r²SCAN predicts that CoCN2 [P6_3/mmc] has an E_form of 0.2 eV per atom. MACE-MPA-0 (machine-learned potential) predicts that Sn3Ti3CoSeS [P-6] has an E_form of -0.4 eV per atom. r2SCAN+rVV10 predicts that HfRuI6 [P-31m] has an E_form of -1.0 eV per atom. PET-OMat-S (machine-learned potential) gives SrZn2Au2Al2 [R-3m] an E_form of -0.4 eV per atom. mBEEF gives FePtF6 [P-31c] (magnetic ordering: ferromagnetic) (remark: doubtful: it includes the strain energy of another functional's geometry) an E_form of -1.9 eV per atom. r²SCAN predicts that BaCrPO6 [P312] has an E_form of -2.4 eV per atom. PBEsol gives Ir5GaAl4 [P4/mmm] an E_form of -0.8 eV per atom. MACE-MPA-0+D3(BJ) (machine-learned potential) predicts that GaAlS3 [Cmc2_1] has an E_form of -1.0 eV per atom. PBEsol predicts that TaMnPd2 [I4/mmm] (remark: not the ground state) has an E_form of -0.3 eV per atom. RPA@r2SCAN gives TaGe [P6_3/mmc] an E_form of -0.2 eV per atom. LDA predicts that MnNiSeS3 [Cm] (remark: doubtful: it includes the strain energy of another functional's geometry) has an E_form of -0.5 eV per atom. HSE06 gives Y3SnN [Pm-3m] (remark: doubtful) an E_form of -1.2 eV per atom. MACE-MPA-0 (machine-learned potential) gives ordered Sn1.25Ge0.75Pb [P3m1] an E_form of 0.2 eV per atom. r²SCAN predicts that Ba3N [Cmme] has an E_form of -0.3 eV per atom. PBEsol predicts that LaBiAl2O6 [P-3m1] has an E_form of -2.6 eV per atom. r2SCAN+rVV10 predicts that CaMgTa4O10 [Amm2] (remark: doubtful: it includes the strain energy of another functional's geometry) has an E_form of -2.7 eV per atom. HSE06 gives ScZnAlSn [Pmmm] an E_form of -0.4 eV per atom. LDA predicts that CsAu2As [Cmcm] has an E_form of -0.3 eV per atom. r²SCAN predicts that ScTi2VO6 [R3] (R3 order with 88% unlike pairs) has an E_form of -3.2 eV per atom. SevenNet-l3i5 (machine-learned potential) predicts that MgZn2Se3 [I-4m2] has an E_form of -0.9 eV per atom. SevenNet-l3i5 (machine-learned potential) gives ordered Mg3Si0.5Ge1.5 [Immm] an E_form of -0.1 eV per atom. PBEsol predicts that PdTaF6 [Fm-3m] has an E_form of -2.4 eV per atom. LDA predicts that Ta4Hf5 [P-3m1] (remark: doubtful: it includes the strain energy of another functional's geometry) has an E_form of 0.1 eV per atom. SevenNet-l3i5 (machine-learned potential) predicts that MnFeCd [Pnma] has an E_form of 0.3 eV per atom.